{"compound": "beta-Nb₂C", "space_group": "#162", "method": "SCAN", "DOS near E_F (about ±0.4 eV) [states/eV per atom]": 0.433}
{"compound": "cubic Zr₄Ag₃Pd₅Sn₄", "space_group": "#215", "method": "optB88-vdW", "DOS near E_F (about ±0.4 eV) [states/eV per atom]": 0.352}
{"compound": "rhombohedral Sc₃VRu₄", "space_group": "#166", "method": "BEEF-vdW", "DOS near E_F (about ±0.4 eV) [states/eV per atom]": 0.635}
{"compound": "orthorhombic Cr₂WMoC₄", "space_group": "#25", "method": "BEEF-vdW", "DOS near E_F (about ±0.4 eV) [states/eV per atom]": 0.303}